PBEsol ΔSCF on r2SCAN+rVV10 geometries predicts that a surface Cu atom (bonded to H and 8 Cu; level with the adsorbate-free surface's top heavy atom; one of 4 alike) beside adsorbed atomic H on bare Cu(100) (coverage 0.99 per nm²) has a Cu 2p3/2 BE (vs. EF, one-point calibration to experiment) of 932.61 eV and a ΔEB(Cu 2p3/2) relative to the substrate line of -0.21 eV. optB88-vdW//rev-vdW-DF2 gives the decomposition of surface-bound SiCl3CH3 to surface-bound CH3 and SiCl3 on silicon-terminated Mo5Si3(110) (remark: the same calculation in rev-vdW-DF2 missed its lab check; a lower path, on which other bonds change too, may exist; only an estimate, as no saddle converged) an activation energy from the adsorbed reactant of 1.36 eV and an ETS relative to the gas-phase reactant of 0.83 eV. RPBE//rev-vdW-DF2 predicts that cyclo[CH(SiCl3)CHCHCHCH] adsorbed on Mo/Si-terminated tetragonal MoSi2(110) (remark: the same calculation in rev-vdW-DF2 missed its lab check; some starts fell apart, so it may be short-lived) has an adsorption energy E_ads (negative = bound) of -0.31 eV and a formation energy relative to HCl(g), SiH4(g), CH4(g) and H2(g) of 4.21 eV. HISS predicts that Pt substituting for Al in wurtzite aluminum nitride (net spin 1 μB at charge +2 and 2 μB at charge +1) (remark: such values missed their lab check) has a vertical luminescence energy for conduction-band electron capture, initial defect charge +2 of 4.95 eV, a vertical photoionisation energy for electron release from charge state +1 of 6.38 eV, an Eem for hole capture at q = +1 (vertical, if radiative) of 0.24 eV and a vertical optical transition energy for hole ionization at q = +2 of 1.67 eV. r2SCAN+rVV10 predicts that the band of the rock of CH3 bonded to C (mixed with the rock of CH3 bonded to N; the highest in wavenumber of 3 such; 2 modes per cell) at the reacting site after the step O-H* + Hf(NEtMe)4 → O-Hf(NEtMe)3* + HNEtMe on Si(100)-(2×1) with coadsorbed OH and H (one pair per dimer, all OH along one edge of the dimer row) (1.2 nm² cell) (remark: the product may have lower forms) has a contribution of the assigned motion to the band of 40 %. DFT (PBEsol) gives a supported Nb_2 cluster on hydroxylated α-Al2O3(0001) at a bridging-OH density of 15.3 nm⁻² (unreacted with the surface) (remark: the same calculation in r2SCAN+rVV10 missed its lab check; may include a change of the surface itself; rests on an intact structure that is metastable against reacting with the surface) a total energy difference, heaped or upright configuration minus flat-lying configuration of 0.50 eV. DD-r2SCAN predicts that Au on Zn's site in wurtzite ZnO [P63mc] (net spin 1 μB at charge 0 and 0 μB at charge -1) (remark: such values missed their lab check) has a vertical luminescence energy for conduction-band electron capture, initial defect charge 0 of 0.42 eV, a vertical photoionisation energy for electron release from charge state -1 of 2.27 eV, an Eem for hole capture at q = -1 (vertical, if radiative) of 1.08 eV and a vertical optical transition energy for hole ionization at q = 0 of 2.93 eV. r2SCAN+rVV10 predicts that the band of the in-plane vibration of H bonded to three Rh (mixed with the up-and-down vibration of H bonded to three Rh; the higher in wavenumber of 2 such; one mode per cell) at the reacting site after the step SiH2Cl* → SiH2* + Cl* (earlier: SiH2Cl2 dissociates at its bond to Cl) on Rh(111) with no preadsorbed species (1.0 nm² cell) (remark: such values missed their lab check in r2SCAN+rVV10; the product may have lower forms) has a harmonic vibrational frequency of 719 1/cm and a harmonic wavenumber ν̃ of the deuterated analogue (D instead of H) of 509 1/cm. r2SCAN+rVV10 gives the reaction NH2* + H2S → SH* + NH3 (surface group's replacement) on amorphous Si3N4 with 4.3 NH2 and 4.3 NH per nm² (1.16 nm² cell) (remark: not checked against measurements; its edge-sharing tetrahedra may be unusually reactive; one patch of a glass that a learned potential made) an overall reaction energy ΔE (isolated reactants → isolated products) of -0.05 eV. RPBE//rev-vdW-DF2 gives the dissociation of MoO(acac)* into Mo(acac)* and O* on Mo(110) (acac: acetylacetonate) an activation energy from the adsorbed reactant of 0.88 eV. HISS predicts that an O vacancy near the interface of amorphous La2O3 on amorphous SiO2 (2.4 Å into the amorphous La2O3 from interface 1, at a site bonded to 3 La) (remark: one site in one model; the same calculation in HSE06 missed its lab check) has a disproportionation energy U_eff for 2 D^q → D^(q+1) + D^(q−1), q = 0 of 0.47 eV. rev-vdW-DF2 on r2SCAN+rVV10 geometries gives one Hf atom on free-standing monolayer 1T-HfSe2 with one Se vacancy in the upper face (remark: not checked against measurements; may not be converged; a trap on the path costs more to leave) a through-layer migration barrier for an atom landing on the upper face, relative to its landing site of 1.47 eV and a through-layer migration barrier for an atom landing on the lower face, relative to its landing site of 1.52 eV. HSE06 hybrid DFT predicts that a pair made of an O monovacancy and Sr substituting for Zr in m-zirconia (charge -1, spin 1/2, on the O site with 3 Zr at a mean 2.09 Å, about C1 symmetry, nucleus: Zr with 6 O at 2.07 to 2.18 Å, with the most spin) (remark: hardly checked against measurements for such a metal; much of the isotropic part may be the PAW potential's error; the isotropic part is numerically unsure by about 3 MHz; the orbital term is left out, and may be large; the isotropic part lacks core polarization) has an A(⁹¹Zr) principal value (smallest in magnitude) of -102 MHz, an A(⁹¹Zr) principal value (middle in magnitude) of -111 MHz and a ⁹¹Zr hyperfine interaction tensor eigenvalue of greatest magnitude of -151 MHz. PBE0-D3(BJ)/SMD//B3LYP-D4 predicts that NH3-promoted hydrolytic cleavage of the Si–N bond of Si(OSiH3)2(NH2)-NHSiH3 (a cluster representing silicon oxynitride) in water (3 further explicit waters, etchant at 1 mol/L, associative path) (remark: this method missed its lab check; in ωB97M-V/SMD it lies below a neighboring minimum, so is no barrier from that side) has a Gibbs free energy of TS3 (H transfer) relative to the separated reactants at 25 °C of 4.8 kJ mol⁻¹. optB88-vdW//rev-vdW-DF2 gives the reaction Co(iPr-amd)2* → Co(CH3CH(CH2)NC(CH3)NCH(CH3)CH3)(iPr-amd)* + H* on Co/Si-terminated CoSi(100) precovered with 10.2 H per nm² (1.56 nm² cell, iPr-amd: N,N'-diisopropylacetamidinate) (remark: the same calculation in rev-vdW-DF2 missed its lab check on clean surfaces' barriers) an ETS relative to the gas-phase reactant of -1.46 eV. r2SCAN+rVV10 gives the reaction Sc* + 3 F* + 3 H(Me2amd)(g) → Sc vacancy + Sc(Me2amd)3(g) + 3 HF(g) (Me2amd = N,N'-dimethylacetamidinate) at a top Sc atom (originally bonded to 6 F) on ScF3(100) surface at a six-coordinate site (1.62 nm² cell) (remark: this method missed its lab check on which materials etch; includes a rearrangement of the surface; the vacancy's form may be peculiar to r2SCAN+rVV10) an overall energy of reaction per atom etched of 5.65 eV. optB88-vdW//rev-vdW-DF2 predicts that the reaction Al(CH3CH(CH2)CH3)I2* → Al(CH3CH(CH2)CH3)I* + I* on Al/Cu-terminated θ-CuAl2(101) (remark: this method puts whole depositions too far uphill) has a ΔE of reaction with adsorbates at infinite separation of -0.04 eV. r2SCAN+rVV10//rev-vdW-DF2 predicts that the reaction Hf(NH)F* → Hf(NH)* + F* on Hf/N-terminated HfN(100) (remark: this method puts whole depositions too far uphill) has a ΔE of reaction with adsorbates at infinite separation of 0.86 eV. RPBE on r2SCAN geometries gives Na substituting for Ni in Ni3Si (trinickel silicide) [Pm-3m] (remark: not checked against measurements) a solution energy of Na relative to bulk Na and bulk Ni of 2.96 eV. ωB97M-V/SMD//B3LYP-D4 predicts that the rupture of the Hf–N bond of HfF3-NH2 (a molecular model of the oxidised surface of hafnium nitride) by the HF2⁻ anion in water (3 further explicit waters, etchant at 1 mol/L, a path on which the metal first binds the new group) (remark: this method missed its lab check; includes the metal's uptake of water; the metal may hold too few waters) has a G(product complex) − G(separated reactants) at 25 °C of -232.1 kJ mol⁻¹. r2SCAN meta-GGA gives a regular Si-O bond near the interface of Si4O5N2 on Si(001) (1.3 Å into the Si from interface 2, total charge 0, reaction: Si-O + H2 → Si-H + H-O) (remark: one path at one site in one model; not checked against measurements) a ΔE‡ (forward) of 1.15 eV, an ETS − EFS of 1.09 eV and a reaction energy of 0.06 eV. r2SCAN meta-GGA gives an O atom (bonded to 3 In and 1 Zn at 2.11 to 2.20 Å) in amorphous In-Zn-O with In:Zn = 5:1 (defect-free, quenched sample 4) (remark: such values missed their lab check; a learned potential made the glass) a C_Q(¹⁷O) of 2.20 MHz and an asymmetry parameter of the nuclear quadrupole interaction of 0.29. optB88-vdW//rev-vdW-DF2 predicts that the reaction Ni(EtCp)2* → Ni(cyclo[C(CHCH3)CHCHCHCH])(EtCp)* + H* on Al-terminated NiAl(100) (remark: this method puts whole depositions too far uphill; a bond is so stretched that an adsorbate may be little more than its pieces) has a ΔE of reaction with adsorbates at infinite separation of -3.19 eV. RPBE//r2SCAN+rVV10 predicts that the removal of one surface atom as H2O(g) on surface obtained by adsorbing 3.4 HF per nm² on bare a-InGaZnO4 (1.16 nm² cell) (remark: not checked against measurements; a rebuilt layer, which a real surface needn't reach; an upper bound; one patch of a glass that a learned potential made) has a ΔE_removal at the most favorable site found, with any ligands drawn from the surface of 1.56 eV. rev-vdW-DF2 gives SiH3 adsorbed on F-precovered (17.7 nm⁻²) Si-terminated Mo3Si(110) (1.35 nm² cell) (remark: the surface itself rearranges; the layer rearranges into a higher form than its reference, and a lower one may exist) a net charge of the adsorbed species by Bader analysis of 0.35 e, a ΔΦ_ads of -0.38 eV and a highest adsorbate normal-mode frequency (harmonic approximation) of 2213 1/cm. LAK on r2SCAN+rVV10 geometries gives 2H-MoTe2 (space group P63/mmc) with V replacing 2% of the Mo atoms (2.6×10²⁰ cm⁻³) (bulk layered crystal, periodic array of neutral dopants, at the undoped r2SCAN+rVV10 lattice, no spin-orbit coupling) (remark: the same calculation in HSE06 missed its lab check; the mass is rough, as the band is strongly mixed; the sampled k-points may miss some valleys) a hole conductivity effective mass of 1.44 m_e and a Drude plasma frequency of 0.498 eV. r2SCAN+rVV10 gives the reaction Si-H + H2 → Si-H + H2 of one molecule with one Si-H bond in Si-rich hydrogenated amorphous silicon nitride (a-SiN:H, 13 at.% H, Si52N56H16 supercell) (at one 1.48 Å bond picked for a low product, with the attacked Si bonded to 2 H and 2 N, and the leaving H to 1 Si, at the transition state) (remark: the glass is a bond-switching model; other bonds change too) an imaginary frequency ωi of the unstable mode in an otherwise rigid glass of 1275 1/cm, a Si(attacked)–H(leaving) distance of 1.75 angstrom, a Si–H distance (attacked atom to the molecule's attacking atom) of 1.79 angstrom, a distance between the molecule's attacking and transferred hydrogen atoms of 1.02 angstrom and a H···H separation (leaving atom to transferred atom) of 1.07 angstrom. r2SCAN meta-GGA predicts that an O atom (bonded to 1 In and 3 Ga at 1.92 to 2.43 Å) in amorphous multicomponent oxide with In, Ga and Zn cations in a mole ratio of 2:3:1 (defect-free, quenched sample 6) (remark: such values missed their lab check; a learned potential made the glass) has a C_Q(¹⁷O) of 2.68 MHz and an asymmetry parameter of the nuclear quadrupole interaction of 0.38. HSE06 on r2SCAN geometries gives a Ga atom (bonded to 4 O; 3.57 Å from the defect) at an O vacancy with one H 3.5 Å away (charge -1; as H on metal; the missing O was bonded to 1 In, 1 Ga and 1 Zn; the metals nearest to the vacant site are Zn at 1.7 Å, In at 1.9 Å, In at 2.4 Å, Zn at 3.3 Å and In at 3.4 Å) in amorphous multicomponent oxide with In, Ga and Zn cations in a mole ratio of 2:1:2 (remark: such values missed their lab check; a learned potential made the glass; it may ionize in a larger cell; metals trap two of the electrons, and in HSE06 such forms are almost never as stable as charge +1) a ⁷¹Ga QCC (C_Q) of -6.5 MHz. HSE06 hybrid DFT gives a pair made of Na substituting for Zn and Al substituting for Zn in zincblende zinc sulfide (in its lowest form at each charge) (remark: not checked against measurements) a relaxation volume in charge state 0 of 11.9 Å3, a lower bound over defect orientations of the formation energy change per unit tensile biaxial strain in the (001) plane, defect charge 0 of -54 meV/%, a maximum dE_f/dε over defect orientations for biaxial tensile strain in the (001) plane, charge state 0 of -42 meV/%, a lowest slope of formation energy vs. tensile strain among defect orientations, uniaxial stress along [110], charge 0 of -32 meV/% and a dE_f/dε for uniaxial stress ∥ [110] (ε > 0 in tension, q = 0, max. over orientations) of -20 meV/%. HSE06 hybrid DFT gives an O vacancy with added Cl near the interface of Al2O3 on cation-terminated In0.5Ga0.5As(001) (0.1 Å into the In0.5Ga0.5As from interface 1, the upper cation-terminated (001) face of In0.5Ga0.5As against Al2O3) (remark: one site in one model; a metastable level; includes a wider rearrangement of the stack; its depth differs with its charge; this method missed its lab check) a (0/-1) charge transition level above the VBM of In0.5Ga0.5As of 0.10 eV. r2SCAN meta-GGA predicts that interstitial B at the tetragonal MoSi2(110)/Si-terminated 3C-SiC(111) coincidence interface (one solute atom per 0.71 nm², matched at 4:9 surface cells, rotated by 0.1°, SiC strained by -2% and -2.3%) (remark: not checked against measurements; an idealized interface, with no sites tried inside the SiC) has an interstitial segregation energy from bulk MoSi2 at the lowest-energy segregation site (negative if exothermic) of -1.49 eV.